compound	symmetry	theory	share of a single magnetic ion species in the poorer gap edge's states by dynamical mean field theory (DMFT) [%]
orthorhombic As$_2$Co$_7$O$_{12}$	Imma, orthorhombic	PBEsol+DMFT at 600 K	0.00